DFT results

When a neutral Ag antisite on the Au site (Ag_Au) (site 2 of 3) in AgAu₄Ba₂Si₃ [P4̄m2] (30-atom supercell, referenced to the pure elements) is calculated with r2SCAN+SOC (remark: doubtful: it includes the strain energy of another functional's geometry), the formation energy is 0.52 eV.

When the (112̄0) Al₂EuGe₂ surface [P3̄m1] (6.3 Å thick film) is calculated with DFT (PBEsol), the work function is 3.92 eV.

We ran HSE06 hybrid DFT on the (001) surface of NiSiO3 [C2/c] (9.7 Å film) and found that its net magnetic moment is 0.40 μB per atom.

When the (100) surface of Ag8Sn3 [C2/m] (4.5 Å film) is calculated with r2SCAN meta-GGA, the mean distance to the nearest neighbour is 2.795 Å, the distance between the film's outermost nuclei is 3.136 Å and the shortest distance between two atoms is 2.746 Å.

We ran r2SCAN meta-GGA on AgGa2AsSe2 [I-4m2] and found that its volume is 24.2 Å³ per atom.

When YCoGe [P4/nmm] is calculated with HSE06 hybrid DFT, the density of states within about 0.4 eV of the Fermi level is 0.306 states/eV per atom.

When Ba2MgAg3Zn4 [P-4m2] is calculated with SOGGA, the density of states within about 0.4 eV of the Fermi level is 0.577 states/eV per atom.

We ran BLYP on the (110) RhCr surface [P4/mmm] (5.5 Å thick film) and found that its net magnetic moment is 1.46 μB per atom.

We ran DFT (PBEsol) on the (100) TlFe₂S₂ surface [I4/mmm] (5.4 Å thick film) (remark: doubtful) and found that its work function is 4.19 eV.

When HfZr3Co4Zn2 [C2] is calculated with WC, the density of states within about 0.4 eV of the Fermi level is 0.889 states/eV per atom.

When Ni₂Fe₃Mn₂ [C2/m] is calculated with DFT (PBEsol) (remark: not the ground state; doubtful), the lattice constant a is 10.69 Å, the lattice constant b is 2.416 Å, the lattice constant c is 5.989 Å, the density is 9.170 g/cm³, the mean distance to the nearest neighbour is 2.375 Å and the β of the conventional cell is 112.4 °.

When Tl₃OAt [P6₃/mmc] is calculated with HSE06 hybrid DFT, the formation energy is -0.65 eV per atom.